Compound	Space group	System	Method	Remark	Result
Y diffusion along the Σ11 (113)[1$\bar{1}$0] symmetric tilt grain boundary in fcc Ir	-	-	GGA-PBEsol	the same calculation in r2SCAN missed its lab check	segregation energy from its most stable site in bulk Ir (negative if bound) -1.03 eV
added Zr atom in a-TiB$_{2}$	-	relaxed from the largest voids, site-averaged	r²SCAN	this method missed its lab check; a learned potential made the glass; an estimate, as the glass settled further at some sites; single hops understate the barrier to diffusion	solution energy at the easiest hop's saddle (against bulk Zr) 2.61 eV
dititanium nitride	P4$_{2}$/mnm, tetragonal	Zn interstitial migration	r²SCAN	-	magnetic moment of Zn (in the lowest state) 0 μB; relaxation volume (in the lowest state) 11.6 Å³; shortest Zn-Ti distance (in the lowest state) 2.29 Å; shortest Zn-N distance (in the lowest state) 2.65 Å
amorphous Cu$_{2}$Al$_{3}$ (a-Cu$_{2}$Al$_{3}$)	-	static configuration from a melt quench	PBEsol + Kubo-Greenwood	the same calculation in r2SCAN missed its lab check on glasses; a learned potential made the glass	residual resistivity 54.6 μΩ cm